DFT results

Formula  Case  Method  Distance from the Pt atom to its nearest neighbour, Te (charge +1) [Å]  Displacement of the Pt atom from the lattice site (charge +1) [Å]  Distance from the Pt atom to its nearest neighbour, Te (charge -1) [Å]  Displacement of the Pt atom from the lattice site (charge -1) [Å]  Distance from the Pt atom to its nearest neighbour, Te (charge -2) [Å]  Displacement of the Pt atom from the lattice site (charge -2) [Å]
CdTe  Pt on the Cd site  DD-RSH-CAM  2.63  0.06  2.65  0.05  2.61  0.08